With PBE, we obtain for TiNbRu4IrAl3 (space group Amm2) (remark: doubtful: it includes the strain energy of another functional's geometry) a heat of formation of -0.67 eV/atom. Calculations on wurtzite manganese(II) oxide (spins ferromagnetic) with LAK yield a N(E) within ~0.4 eV of EF of 0.037 states/eV per atom, a spin polarisation in the vicinity of the Fermi level of 99.20 % and a maximum local spin moment of 4.488 Bohr magnetons. Experimentally, MnO (Fm-3m) has an ordered moment of 5 μB (for Mn, neutron diffraction). Calculations on ErNi4Al8 (space group I4/mmm, #139) with PBE yield an a of 8.570 Å and a c of 5.083 Å. With EAM (force field), we obtain for PtPdNi2 (space group C2/m, #12) (+2% uniaxial strain along [100]) a strain energy Es of 3.165 meV atom⁻¹ and a uniaxial stress (tension positive) of 3.888 GPa.